compound, theory, remark, energy of Cu in the substitutional position above its ground-state configuration there [eV], energy of the Cu–vacancy complex on Au sites above the most stable Cu configuration there [eV]
copper diffusion in bulk face-centered cubic gold, r2SCAN, this method missed its lab check, 0.00, 0.42